Calculated properties

compound & symmetry & case & theory & remark & result \\
\hline
amorphous InGaZnO4 of low density (5.24 g/cm³) & - & In atom (bonded to 5 O and 1 H; to 6 O without the defect; 2.19 Å from the defect) at an O vacancy holding two H (charge +2; as one H on metal and a hydroxyl; the missing O was bonded to 2 In and 2 Zn; nearest metals In at 2.0 Å, In at 2.2 Å, Zn at 2.2 Å, Zn at 2.3 Å and Ga at 3.4 Å) & LAK on r2SCAN geometries & such values missed their lab check, which had only other elements; a learned potential made the glass; the sign means little, as η is near 1 & ¹¹⁵In quadrupole coupling C_Q (eQV_zz/h) 256 MHz \\
substrate-free HfO$_{2}$ film 8 cation layers thick, cut parallel to the (210) plane of the antipolar Pbca crystal & - & Miller indices referred to a 10.0 × 5.2 × 5.0 Å cell, clean surface & r2SCAN+rVV10 & not checked against measurements; the k-mesh can miss a band edge & ionisation energy I (mean of top and bottom faces) 5.91 eV; electron affinity averaged over both surfaces 1.64 eV; theoretical VBM–CBM gap (counting any surface states) 4.3 eV \\
amorphous Si3N4 with 4.3 NH2 and 4.3 NH per nm² & - & reaction RuO4 → RuO4* (in which the surface's Si-N bond parts) at a full inhibitor layer of benzenethiol (bound by PhSH + NH2* → C6H5S* + NH3; 3.4 per nm²), less one molecule per cell,, 1.16 nm² cell, gas at 10 Pa & transition-state theory on HSE06-D3(BJ)//r2SCAN+rVV10 & not checked against measurements; a higher saddle may lie on the way; from a constrained structure, not a true saddle; its edge-sharing tetrahedra may be unusually reactive; one patch of a glass that a learned potential made; the slab has a lower form; with estimated vibrations & log10 of the forward rate constant from the adsorbed state (s⁻¹) at 250 °C -8.0 \\
the gas-phase dissociative ionization e⁻ + AlCl2(NEt2) → AlCl2 + NEt2⁺ (rearranged) + 2 e⁻ & - & - & ωB97M-V//ωB97X-D3(BJ) & not checked against measurements & 0 K thermochemical limit for the reaction 9.10 eV \\
bare CoSi2(111), ending in a Si-Co-Si trilayer & - & surface Si atom (bonded to 3 Co and 3 Si, and to 2 C of the adsorbate; 0.2 Å below the adsorbate-free surface's top heavy atom; one of 3 alike) beside intact adsorbed benzene, coverage 0.91 per nm² & PBEsol ΔSCF on r2SCAN+rVV10 geometries & its lab check passed, but had no case like this & Si 2p3/2 XPS peak position on a Fermi-referenced binding-energy scale calibrated with one measured line 99.68 eV; ΔBE(Si 2p3/2) vs. the substrate peak 0.11 eV \\
surface decomposition of CHNH$_{2}$* to CHNH* + H* on the Si termination of tetragonal-phase MoSi$_{2}$(112) & - & - & optB88-vdW//rev-vdW-DF2 & the same calculation in rev-vdW-DF2 missed its lab check; the surface itself rearranges & barrier height from the adsorbed reactant to the transition state 1.00 eV \\
reaction Al(CH3CH(CH2)CH3)2(CH3)* → Al(CH3CH(CH2)CH3)2* + CH3* on Al-terminated γ-TiAl(110) & - & - & optB88-vdW//rev-vdW-DF2 & this method puts whole depositions too far uphill & Δ$_{r}$E for separately adsorbed species -0.14 eV \\
anatase TiO2 with 3 Sn for Ti in 8 formula units & - & one quasi-random cell, stress-free, space group P2, the ideal anatase cell's axes a ≤ b & PBEsol & the same calculation in PBEsol on the r2SCAN+rVV10 structure missed its lab check & electronic dielectric constant along a 5.48; high-frequency dielectric constant along b 5.48; optical dielectric constant along the c axis 5.35 \\
amorphous Al2O3 with 7.2 OH per nm² & - & reaction Mo(C6H6)2 → Mo(C6H6)* + C6H6 at a full inhibitor layer of acetylacetone (enol) (bound by Hacac + OH* → C5H7O2* + H2O; 3.6 per nm²), 1.11 nm² cell & HSE06-D3(BJ)//r2SCAN+rVV10 & not checked against measurements; a higher saddle may lie on the way; a structure isn't fully relaxed; from a constrained structure, not a true saddle; one patch of a glass that a learned potential made; the slab has a lower form & energy of the transition state with respect to the separated reactants 4.44 eV; shift of the transition-state energy by the inhibitor, inhibited less uninhibited surface, each at its best site 3.62 eV \\
hydroxylated α-quartz SiO$_{2}$(0001) (9.7 geminal OH/nm²) & - & Ga atom (bonded to 3 C, and to O of the surface) of intact adsorbed GaMe3, surface coverage 0.70 nm⁻² & PBEsol ΔSCF on r2SCAN+rVV10 geometries & its lab check passed, but had no case like this; its calibration, in a metal, may not carry over & Ga 2p3/2 core-electron binding energy (CEBE) from the adsorbate-free substrate's vacuum level on a scale anchored to one measured line 1121.87 eV \\
Si & - & point defect Cu$_\text{Si}$, net charge +1, S = 1 spin state, roughly trigonal (C_3v) & r2SCAN on HSE06 geometries & the ground state is unsure & total net spin on copper atoms 0.34 electrons; total net spin on silicon atoms 1.66 electrons \\
reaction Ta((CH3)3CNH)(NH3)* → Ta((CH3)3CNH)(NH2)* + H* on N-terminated ε-TaN(10-11) & - & - & harmonic transition-state theory on optB88-vdW//rev-vdW-DF2 & the same calculation in rev-vdW-DF2 missed its lab check on barriers; the barrier may be too low, as DFT didn't follow the whole path & base-10 logarithm of the forward reaction rate constant in s⁻¹ at 200 °C 8.3; base-10 logarithm of the forward reaction rate constant in s⁻¹ at 300 °C 9.0; base-10 logarithm of the forward reaction rate constant in s⁻¹ at 400 °C 9.5; 300 °C reverse rate constant per site at unit coverages, log10(k/s⁻¹) -4.0 \\
*CH$_{3}$CH → *CH$_{2}$CH + *H over Pt(111) & - & - & rev-vdW-DF2 & - & C-H bond length in the transition state (breaking bond) 1.54 Å; magnitude of the imaginary frequency at the transition state in the rigid-slab approximation 761 cm^-1; q$_{ads}$(TS), net Bader charge 0.11 e; change in forward activation energy on including zero-point energy -0.13 eV \\
the reaction Ru(EtCp)(dmpd)* → Ru(cyclo[C(CHCH3)CHCHCHCH])(dmpd)* + H* on Ru(0001) precovered with 7.5 O per nm² & - & 1.59 nm² cell, dmpd: 2,4-dimethylpentadienyl & harmonic transition-state theory on rev-vdW-DF2 & this method missed its lab check on clean surfaces' barriers; the barrier may be too high, as the path starts above the reactants' lowest state; any barrier to entering the layer is left out; may be too fast, as any rise to the separated fragments isn't counted & common logarithm of the reaction probability per surface collision from the gas phase at 300 °C, layer blocking not included -0.1 \\
RuCp2 adsorbed on bare bixbyite In2O3(111) & - & molecular adsorption, coverage 0.56 nm⁻² & rev-vdW-DF2//r2SCAN+rVV10 & not checked against measurements & E$_{ads}$ (negative for stable adsorption) -0.90 eV \\
SiC & P63mc & interstitial H at the single Shockley stacking fault (3,1) on (0001), 4H polytype, Zhdanov numbers counted towards the Si face, charge +1, relative to its lowest site in the bulk on the polar fault's lower-energy side & PBEsol on rescaled r2SCAN geometries (VASP) & not checked against measurements; a relaxation didn't converge; uncertain by about 0.005 eV from the potential step across the fault & relative energy of the site coordinated by 1 C, 2.3 Å from the fault centre towards the anion-terminated face 0.014 eV \\